{"compound": "tetragonal TaHfWMo", "space_group": "P4mm", "system": "fixed TaNbWMo cell", "method": "r²SCAN", "room-temperature resistivity [μΩ·cm]": 12.9}
{"compound": "tetragonal ScZr3Sn2", "space_group": "P-4m2", "method": "r²SCAN", "room-temperature resistivity [μΩ·cm]": 70.4}
{"compound": "orthorhombic HfNbC", "space_group": "Fmmm", "method": "GGA-PBEsol", "room-temperature resistivity [μΩ·cm]": 24.2}
{"compound": "tetragonal TiNiSi4", "space_group": "P4/mmm", "system": "-1.6% equibiaxial strain in (100)", "method": "GGA-PBEsol", "room-temperature resistivity [μΩ·cm]": 14.7}
{"compound": "YIrZn", "space_group": "Cmcm", "method": "GGA-PBEsol", "room-temperature resistivity [μΩ·cm]": 25.5}
{"compound": "trigonal Mo2CuAl9", "space_group": "P312", "method": "r²SCAN", "remark": "doubtful", "room-temperature resistivity [μΩ·cm]": 234.2}
{"compound": "CaCuO2", "space_group": "P4/mmm", "system": "+1.6% biaxial strain in the (110) plane", "method": "GGA-PBEsol", "room-temperature resistivity [μΩ·cm]": 7.1}
{"compound": "SrLaCu2As2", "space_group": "P-3m1", "system": "on the lattice of SrLaPt2As2", "method": "GGA-PBEsol", "room-temperature resistivity [μΩ·cm]": 63.5}
{"compound": "hexagonal Ta2P3", "space_group": "P-6m2", "method": "GGA-PBEsol", "room-temperature resistivity [μΩ·cm]": 53.2}
{"compound": "hexagonal YScPt4Al2", "space_group": "P-6m2", "method": "r²SCAN", "room-temperature resistivity [μΩ·cm]": 18.8}
{"compound": "trigonal Mg2LaAs2", "space_group": "P-3m1", "method": "r²SCAN", "room-temperature resistivity [μΩ·cm]": 65.8}
{"compound": "tetragonal LaRuIrB2", "space_group": "I-4m2", "method": "GGA-PBEsol", "room-temperature resistivity [μΩ·cm]": 23.0}
{"compound": "orthorhombic TaTiCN", "space_group": "Pmn21", "method": "GGA-PBEsol", "room-temperature resistivity [μΩ·cm]": 26.9}
{"compound": "Zr2CSi", "space_group": "Pmc21", "method": "GGA-PBEsol", "room-temperature resistivity [μΩ·cm]": 44.2}
{"compound": "orthorhombic BaLi2AlS4", "space_group": "I222", "method": "r²SCAN", "remark": "doubtful", "room-temperature resistivity [μΩ·cm]": 414.9}
{"compound": "orthorhombic NbVAl", "space_group": "Imma", "method": "r²SCAN", "room-temperature resistivity [μΩ·cm]": 53.9}
{"compound": "orthorhombic Ta3CN2", "space_group": "Amm2", "method": "GGA-PBEsol", "room-temperature resistivity [μΩ·cm]": 23.0}
{"compound": "trigonal ZrNbVN3", "space_group": "P-3m1", "method": "GGA-PBEsol", "room-temperature resistivity [μΩ·cm]": 32.9}
{"compound": "Zr3Cu2NiGa3", "space_group": "P-62m", "method": "GGA-PBEsol", "room-temperature resistivity [μΩ·cm]": 56.9}
{"compound": "tetragonal AlSc3Ru2", "space_group": "P4/mmm", "method": "r²SCAN", "room-temperature resistivity [μΩ·cm]": 9.9}
{"compound": "MgRh2B2", "space_group": "I4/mmm", "system": "on the lattice of MgCo2B2", "method": "GGA-PBEsol", "room-temperature resistivity [μΩ·cm]": 7.2}
{"compound": "tetragonal SrRhGa6", "space_group": "P4/mmm", "method": "r²SCAN", "room-temperature resistivity [μΩ·cm]": 21.2}
{"compound": "tetragonal ZrTaV2Ge2", "space_group": "P4mm", "method": "r²SCAN", "room-temperature resistivity [μΩ·cm]": 26.7}
{"compound": "cubic zirconium(III) nitride", "system": "uniaxial [111] strain of -3%", "method": "r²SCAN", "room-temperature resistivity [μΩ·cm]": 13.8, "experiment": "unstrained ZrN (fcc, Fm-3m): resistivity 21 μΩ cm"}
{"compound": "gold", "method": "GGA-PBEsol", "room-temperature resistivity [μΩ·cm]": 2.4, "experiment": "resistivity 2.3 μΩ cm (fcc, 293 K)"}
{"compound": "tetragonal ordered TiGa0.2Al0.8", "space_group": "P4/mmm", "method": "GGA-PBEsol", "room-temperature resistivity [μΩ·cm]": 19.7}
{"compound": "Sc3Ir2Cu", "space_group": "Cmmm", "method": "r²SCAN", "room-temperature resistivity [μΩ·cm]": 12.5}
{"compound": "tetragonal MgTaAu2", "space_group": "P4/mmm", "system": "fixed MgTaIr2 cell", "method": "GGA-PBEsol", "room-temperature resistivity [μΩ·cm]": 12.9}
{"compound": "tetragonal Mg2Ga", "space_group": "P4/nmm", "system": "fixed Mg2Si cell", "method": "r²SCAN", "room-temperature resistivity [μΩ·cm]": 11.0}
{"compound": "tetragonal RuRh2Pt", "space_group": "I4/mmm", "method": "r²SCAN", "room-temperature resistivity [μΩ·cm]": 8.4}
{"compound": "Mo", "space_group": "Im-3m", "system": "+3% uniaxial strain along [001]", "method": "GGA-PBEsol", "room-temperature resistivity [μΩ·cm]": 5.9, "experiment": "unstrained Mo (Im-3m): resistivity 5.2 μΩ cm (293 K)"}
{"compound": "trigonal Mg2Pd3Sn", "space_group": "P-3m1", "method": "GGA-PBEsol", "room-temperature resistivity [μΩ·cm]": 8.6}